Computed values

ZrRh3(110) (Pm-3m) on top of PdGa(110) (P2_13); r2SCAN+rVV10; ideal work of separation (W_sep) 4.19 J/m²; shortest film–substrate distance 2.42 angstrom; work function of ZrRh3 minus that of PdGa 0.0808 eV
P42/mnm IrO2(110) on P-6m2 MoP(10-10); r2SCAN+rVV10; ideal work of separation (W_sep) 3.13 J/m²; shortest film–substrate distance 1.63 angstrom; work function of IrO2 minus that of MoP 0.650 eV
TiTc(100) (Pm-3m) on top of Cr5B3(112) (I4/mcm); r2SCAN+rVV10; ideal work of separation (W_sep) 5.79 J/m²; shortest film–substrate distance 2.13 angstrom; work function of TiTc minus that of Cr5B3 0.254 eV
MoP(0001) (P-6m2) on top of Ag(111) (Fm-3m), fit 3; r2SCAN+rVV10; ideal work of separation (W_sep) 2.96 J/m²; shortest film–substrate distance 2.66 angstrom; work function of MoP minus that of Ag -0.252 eV
TiSe2(0001) (P-3m1) on top of BaBiO3(001) (C2/m); r2SCAN+rVV10 (remark: this method failed a lab check: work of separation); ideal work of separation (W_sep) 0.440 J/m²
two-layer TiVSe4; r2SCAN+rVV10 (remark: this method failed a lab check: work of separation); work of adhesion (Wad) 0.346 J/m²
Ni2B(211) (I4/mcm) on top of GeSb2Te4(0001) (R-3m); r2SCAN+rVV10 (remark: this method failed a lab check: work of separation); ideal work of separation (W_sep) 1.29 J/m²
MoSi2(101) (I4/mmm) on top of CaCN2(01-12) (R-3m); r2SCAN+rVV10 (remark: this method failed a lab check: work of separation); ideal work of separation (W_sep) 0.787 J/m²
Rb2Te(111) (Fm-3m) on top of Ca2Pt3O8(0001) (R-3m); r2SCAN+rVV10; ideal work of separation (W_sep) 0.963 J/m²; shortest film–substrate distance 2.86 angstrom; interface dipole barrier 0.598 eV
I-42d CuAlSe2(101) on Pnma BaCO3(001); r2SCAN+rVV10; ideal work of separation (W_sep) 0.547 J/m²; shortest film–substrate distance 1.79 angstrom; interface dipole barrier 2.24 eV
Ti8C5(01-15) (R-3m) on top of MoSi2(101) (I4/mmm); r2SCAN+rVV10; ideal work of separation (W_sep) 2.99 J/m²; shortest film–substrate distance 1.92 angstrom; work function of Ti8C5 minus that of MoSi2 -1.26 eV
Sr2Si(001) (Pnma) on top of NaCl(100) (Fm-3m); r2SCAN+rVV10; ideal work of separation (W_sep) 0.387 J/m²; shortest film–substrate distance 2.99 angstrom; interface dipole barrier 0.755 eV